WMo₃CrC₅ (Amm2, #38), Cu-for-Cr substitution, 1/5 substitution; HSE06; density of states within about 0.4 eV of the Fermi level 0.188 states/eV per atom